Calculated properties

CaRuCuSi₂ (space group I4̄m2), (100)-oriented surface, 6.0 Å film | r²SCAN | electron work function: 4.0 eV